compound	case	method	remark	minimum bond distance r_min(C–H) [Å]	length of the longest carbon–hydrogen bond [Å]	d(C–N) [Å]	height above the topmost non-hydrogen atom of the adsorbate-free surface [Å]
hydroxylated hexagonal La₂O₃(0001) with a surface OH concentration of 10.0 × 10¹⁴ cm⁻²	C atom (in C4H13N2OZr; bonded to 3 H and N; one of 4 alike) of the adsorbed product of the step O-Zr(NMe2)3* + H2O → O-Zr(NMe2)2(OH)* + HNMe2 (earlier: Zr(NMe2)4 binds at O-H and loses NMe2 as HNMe2), 0.83 nm⁻² coverage	r2SCAN+rVV10	one of several forms of this termination; the surface is metastable, as it has a lower form; the product may have lower forms	1.09	1.10	1.45	3.7